4-cation-layer (0001) free-standing slab of La2O3 in the hexagonal P-3m1 phase, Miller indices referred to a 3.9 × 3.9 × 6.1 Å cell, 2×2 surface cell, 3 HCl adsorbed per 53 Å² cell on each surface by r2SCAN+rVV10 (remark: not checked against measurements; the film left that phase as it relaxed, and what it became depends on the search; the phase may yet survive in DFT; sensitive to the arrangement of H) -> average bond distance in metal layer 1 counting from the face with the higher vacuum energy 2.599 Å, average bond distance in metal layer 2 counting from the face with the higher vacuum energy 2.442 Å, average bond distance in metal layer 3 counting from the face with the higher vacuum energy 2.442 Å, average bond distance in metal layer 4 counting from the face with the higher vacuum energy 2.596 Å
free-standing GeO2 in the rutile structure (P42/mnm, (101) slab, thickness = 6 cation layers), 2×1 periodicity, peroxide formed by adding 2 O to each face per 46 Å² cell by r2SCAN+rVV10 (remark: not checked against measurements) -> average nearest-neighbour bond length in cation plane 1 counted inwards from the surface (mean of upper and lower faces) 1.827 Å, average nearest-neighbour bond length in cation plane 2 counted inwards from the surface (mean of upper and lower faces) 1.886 Å, average nearest-neighbour bond length in cation plane 3 counted inwards from the surface (mean of upper and lower faces) 1.887 Å
unsupported 3-cation-layer HfO2 (100) slab cleaved from the tetragonal P42/nmc phase, Miller indices referred to a 3.6 × 3.6 × 5.2 Å cell, clean surface by r2SCAN+rVV10 (remark: not checked against measurements; the film left that phase as it relaxed, and what it became depends on the search) -> average bond distance in metal layer 1 counting from the face with the higher vacuum energy 2.051 Å, average bond distance in metal layer 2 counting from the face with the higher vacuum energy 2.060 Å, average bond distance in metal layer 3 counting from the face with the higher vacuum energy 2.013 Å